Calculated properties

According to a collision-limit estimate on PBE0-D3(BJ), the gas-phase reaction Li(nacnac) → Li + nacnac (nacnac: N,N'-dimethyl-2,4-pentanediiminato) (remark: not checked against measurements) has a log10 of an upper bound on the high-pressure rate constant in s⁻¹ at 200 °C of -24.1, a log10 of an upper bound on the high-pressure rate constant in s⁻¹ at 300 °C of -16.9 and a log10 of an upper bound on the high-pressure rate constant in s⁻¹ at 400 °C of -11.7.

At the r²SCAN level, an O atom (bonded to 1 In, 1 Ga and 2 Zn at 1.94 to 2.16 Å) in amorphous InGaZnO4 of low density (5.24 g/cm³) (defect-free, quenched sample 1) (remark: such values missed their lab check; a learned potential made the glass; the sign means little, as η is near 1) shows a ¹⁷O QCC (C_Q) of 2.80 MHz and an electric field gradient asymmetry parameter of 0.95.

According to RPBE//r2SCAN+rVV10, the reaction HCl(g) → HCl(surface, split or whole) on structurally rearranged NH2- and NH-functionalized amorphous Si3N4 that has adsorbed 6.9 HCl molecules per square nanometer (1.16 nm² supercell) (remark: not checked against measurements; a rebuilt layer, which a real surface needn't reach; its edge-sharing tetrahedra may be unusually reactive; one patch of a glass that a learned potential made) has a cumulative average reaction energy up to this coverage, starting from zero of -0.91 eV and an average reaction energy from 5.2 per nm² to this coverage of -0.52 eV.

At the r2SCAN on HSE06 geometries level, B on the Si site neighboring a F interstitial in α-quartz silica (charge -1, spin 1/2, about C1 symmetry, nucleus: O with 2 Si at 1.68 to 1.85 Å, 2.01 Å from the atom with the most spin) (remark: in a test radical the isotropic part was over 25% off the all-electron value) shows an isotropic ¹⁷O hyperfine constant A_iso of -45.7 MHz and a uniaxial hyperfine constant b of the oxygen-17 nucleus (A∥ = a + 2b) of -84.6 MHz.

At the HSE06 (relaxed in HSE06) level, interstitial hydrogen in amorphous indium zinc oxide (In:Zn = 2:1) (168-atom model no. 8, EF = E_CBM, chemical potential from ½H2) (remark: a learned potential made the glass; the activation energy is too high, to judge by measurements; corrected for the glass's own relaxation) shows a formation energy of the most stable site plus percolation barrier for migration, charge +1 of -0.21 eV.

At the DD-r2SCAN level, Si on Al's site in wurtzite AlN [P63mc] (in its lowest form at each charge) (remark: not checked against measurements) shows a defect relaxation volume in charge state -1 at EF = E_VBM of 3.2 Å3, a relaxation volume in charge state -1 with the Fermi level at the conduction band minimum of -3.8 Å3, a biaxial strain coefficient of the formation energy ((001) plane, tensile strain positive) in charge state -1, Fermi energy at the valence-band maximum of -111 meV/%, a lowest slope of formation energy vs. tensile strain among defect orientations, uniaxial stress along [100], charge -1, Fermi level at the valence band maximum of -55 meV/% and a formation energy change per unit tensile strain under [100] uniaxial stress, highest value over orientations, q = -1, EF at the valence band maximum of -10 meV/%.

According to rev-vdW-DF2, one Ni atom on a free-standing 1H-NbS2 monolayer with a top-bottom S vacancy pair at the closest possible separation (relaxed adsorption geometry) has a Ni Bader charge of -0.46 e, a Hirshfeld spin population of Ni, N↑ − N↓ of 0.00 μB, a total spin moment M_tot of 0 μB and a shortest Ni-Nb distance of 2.45 Å.

According to ωB97M-V//ωB97X-D3(BJ), gaseous InH3(NMe3) (name: trihydrido(trimethylamine)indium) (remark: not checked against measurements) has an ionisation energy (vertical) of 9.54 eV and an adiabatic ionization energy (AIE) with the cation as a loose complex of fragments of 8.58 eV.